Calculated properties

Compound, Space group, Case, Method, Remark, Surface energy [J/m²]
zinc oxide(1 0 0), Pnma, 19.8 Å film, DFT-r2SCAN, -, 0.90
Ti2Rh4Ni2B, I4/mmm, "(101) surface, 17.7 Å film", DFT-PBEsol, -, 2.49
tantalum arsenide(10-10), P6₃/mmc, 14.4 Å film, DFT-r2SCAN, -, 1.60
BiVO4, C2, "(100) surface, 6.3 Å film", DFT-r2SCAN, -, 0.38
PdCu3, I4/mmm, "(100) surface, 3.7 Å film", DFT-r2SCAN, -, 1.75
IrKS₂(11-20), R3m, 16.6 Å film, optB86b-vdW, doubtful: it includes the strain energy of another functional's geometry, 1.06
NiPS(0 1 0), P2₁/c, 10.9 Å film, r²SCAN+rVV10, -, 0.72
AgCsCl₂(0 0 1), Cmcm, 8.3 Å film, PET-OMat-S (machine-learned potential), -, 0.11